HSE06 run on TaPbNO₂ (P4mm) finished: density ρ = 10.46 g/cm³, average distance from each atom to its closest neighbor = 2.075 Å, lattice parameter a = 3.941 Å, lattice parameter c = 4.436 Å, average distance from the Pb site to its 8 nearest neighbors = 2.748 Å
HSE06 run on In₃Ir₄Fe (P4/mmm), fixed FeIr₄Al₃ cell finished: elastic constant C44 = 201.8 GPa, maximum local spin moment = 3.463 Bohr magnetons
rev-vdW-DF2 run on PI₅ (P4/nmm) (remark: doubtful) finished: density of electronic states g(E) within roughly 0.4 eV on either side of the Fermi level = 0.770 states/eV per atom
PET-OMat-S (machine-learned potential) run on Pt₂MnHf (P4/mmm) finished: atomic volume = 16 Å³/atom
HSE06+BSE run on Te₂O₂SeS (Pm) finished: median optical transition energy = 4.157 eV
MS2 run on K3AlF6 (R-3) (remark: doubtful: it includes the strain energy of another functional's geometry) finished: total-energy difference E − E_Fm-3m = -14.29 meV/atom
r²SCAN run on ZnPdY₂O₆ (R-3) finished: formation energy per atom = -2.4 eV atom⁻¹
r2SCAN+D3(BJ) run on Sn₂VHfS₈ (P3m1), non-spin-polarized (remark: doubtful: it includes the strain energy of another functional's geometry) finished: energy relative to the ferromagnetically initialized configuration = 346.4 meV per V atom
SCAN run on LaIrSbO6 (P312) finished: density of electronic states g(E) within roughly 0.2 eV on either side of the Fermi level = 0.526 states/eV per atom, spin polarisation in the vicinity of the Fermi level = -96.44 %, maximum local spin moment = 0.649 Bohr magnetons
HSE06+D3 run on α-CO, pressure: 2 GPa finished: calculated band gap = 7.5 eV
r²SCAN run on Ni₂Pt₃Fe₂ (C2/m) finished: magnetization M = 1.3 μB/atom
HSE06 run on CrNb₃ (P4/mmm) finished: density of electronic states g(E) within roughly 0.2 eV on either side of the Fermi level = 0.843 states/eV per atom, average Fermi velocity = 5.585 10⁵ m/s, total-energy difference E − E_C2/m = 2.16 meV/atom
vdW-DF-C09 run on ordered Mg₀.₅Cd₀.₅Cl (C2/m) (remark: doubtful: the gap is so narrow that the bands may be inverted) finished: hole effective mass (harmonic mean over directions) = 0.317 m_0
PET-OMat-S (machine-learned potential) run on Ta8V (I4/mmm) (remark: without LO-TO splitting) finished: maximum zone-center phonon frequency (no LO-TO splitting) = 188 cm^-1
LDA+U run on C₃₂H₂₂CuN₈O₄S₄ (P1) finished: maximum local spin moment = 0.309 Bohr magnetons
r²SCAN run on Cs3In3Sb2 (R-3m) (remark: doubtful: the average over energy may be far from the value at the Fermi level itself, and can even change the other way) finished: density of electronic states g(E) within roughly 0.2 eV on either side of the Fermi level = 1.115 states/eV per atom
HSE06 run on Co₈Fe (I4/mmm) finished: calculated band gap = 0.0 eV
GGA-PBEsol run on Pd₈Ir (I4/mmm) finished: calculated band gap = 0.0 eV
TASK run on Cd₃MnMg₄S₄Te₄ (Cm) finished: calculated band gap = 2.7 eV
HSE06 run on LuVPO (Pmma), -1% biaxial strain in the (100) plane finished: calculated band gap = 1.2 eV
r²SCAN run on NaKRbSb (P-6m2) finished: hole effective mass (harmonic mean over directions) = 0.788 m_0, G_H = 9.27 GPa, VRH Young's modulus = 22.96 GPa, total-energy difference E − E_P-3m1 = 5.12 meV/atom, Poisson's ratio (Voigt–Reuss–Hill average) = 0.238
HSE06 run on Zr₃HfSb₂P₂ (P3m1) finished: calculated band gap = 0.0 eV
PET-OMAD-S (machine-learned potential) run on In3N2Sb (P31m), -1% uniaxial strain along [0001] finished: strain energy per atom = 0.741 meV/atom, uniaxial normal stress (compression negative) = -1.190 GPa
B1WC run on Li₆TeO₆ (R-3) finished: calculated band gap = 5.0 eV
GGA-PBEsol run on AuIn2 (Pnma), -3% biaxial strain in the (001) plane finished: calculated band gap = 0.0 eV [observed: unstrained AuIn2 (Fm-3m): band gap = 0 eV (a metal, no gap)]
MACE-MPA-0 (machine-learned potential) run on LiC₂O₂ (C2/m) finished: atomic volume = 12 Å³/atom
HSE06 run on BiSc₇O₄S₈ (I4mm) (remark: doubtful: it includes the strain energy of another functional's geometry) finished: formation energy per atom = -2.3 eV atom⁻¹
r²SCAN run on CdI₂, two-dimensional crystal finished: conduction-band effective mass = 0.48 m_0
rev-vdW-DF2 run on Pt₂SnSe₆ (C2/m), under uniaxial strain of -1% in the [010] direction finished: conduction-band effective mass = 0.37 m_0
r²SCAN run on HgCa₂C₃N₆ (C2/m) finished: atomic volume = 14 Å³/atom
AM05 run on Ge₂SiC (R3m) finished: density of electronic states g(E) within roughly 0.2 eV on either side of the Fermi level = 0.165 states/eV per atom
PBEsol+D3(BJ) run on sodalite-type Al₆Sr₄O₁₂S finished: atomic volume = 17 Å³/atom